DFT results

| Compound | Symmetry | System | Functional | Remark | γ_surf [J m⁻²] |
|---|---|---|---|---|---|
| ordered Hf0.75Zr0.25N | Pm-3m, no. 221 | (100) face | DFT (r2SCAN) | - | 1.65 |
| Al2BeGeN4 | I-42m, no. 121 | (112) face | DFT (r2SCAN) | may be polar | 3.16 |
| Mn3P | I-4, no. 82 | (101) face | DFT (r2SCAN) | - | 1.51 |
| TaHfSi | P-62m, no. 189 | (11-21) face | DFT (r2SCAN) | - | 2.25 |
| CsRh4Ge3 | P4/mmm | (001) surface | r²SCAN+rVV10 | - | 0.49 |
| VO2 | P21/c, no. 14 | (22-1) face | r²SCAN+rVV10 | - | 0.89 |
| ZnCu4AgO8 | I-4m2, no. 119 | (112) face | DFT (r2SCAN) | - | 0.96 |
| HgAs2O6 | P-31m, no. 162 | (10-10) face | r²SCAN+rVV10 | - | 1.02 |
| Zr6GeSi | P-4 | (210) surface | DFT (r2SCAN) | - | 1.79 |
| BaMnS2O8 | P321, no. 150 | (01-11) face | r²SCAN+U | - | 0.52 |
| Ga11Cu3Rh5 | R3m, no. 160 | (01-12) face | DFT (r2SCAN) | - | 1.28 |
| SnGe4 | I41/a | (112) surface | r²SCAN+rVV10 | - | 1.13 |
| K6O9S2 | Fm-3m, no. 225 | (110) face | DFT (r2SCAN) | - | 0.32 |
| Bi2Pt | I4/mmm, no. 139 | (100) face | r²SCAN+rVV10 | - | 0.41 |
| CsNO2 | P3121, no. 152 | (10-10) face | DFT (r2SCAN) | - | 0.16 |
| AlW3 | P4/mmm, no. 123 | (102) face | DFT (r2SCAN) | - | 2.73 |
| K2NbF7 | P21/c | (001) surface | DFT (r2SCAN) | - | 0.23 |
| orthorhombic SnSrO3 | Pnma, no. 62 | (110) face | DFT (r2SCAN) | - | 1.34 |
| Ge4Si4B9As8N9 | P3m1, no. 156 | (11-20) face | DFT (r2SCAN) | perhaps lowered by a distortion | 2.04 |
| Th2O2S | P-3m1, no. 164 | (0001) face | DFT (PBEsol) | - | 0.92 |
| BiAl8Zn8As7S8 | R3m, no. 160 | (10-11) face | DFT (r2SCAN) | - | 0.80 |
| Al2TeO6 | P42/mnm | (100) surface | DFT (r2SCAN) | - | 1.72 |
| Ta3TiLiN5 | C2, no. 5 | (101) face | DFT (r2SCAN) | - | 2.27 |
| SnAlPt | F-43m, no. 216 | (331) face | DFT (PBEsol) | - | 1.13 |
| BaCoGa6 | P4/mmm | (201) surface, no spin | DFT (PBEsol) | - | 0.97 |
| Pd5Cs9C5 | R-3, no. 148 | (0001) face | DFT (r2SCAN) | - | 0.27 |
| LaNbNi2Si2 | P-6m2 | (10-13) surface, no spin | DFT (r2SCAN) | - | 1.83 |
| ordered Ta0.8Nb0.2Re | Pm, no. 6 | (110) face | DFT (r2SCAN) | - | 3.10 |
| LaAsS | Pnma | (001) surface | DFT (r2SCAN) | - | 0.56 |
| tetragonal LaOF | - | (101) face | DFT (r2SCAN) | - | 0.66 |
| GeS2 | Ibam, no. 72 | (100) face | r²SCAN+rVV10 | - | 0.13 |
| GaKSe2 | I4/mcm, no. 140 | (211) face | DFT (r2SCAN) | - | 0.29 |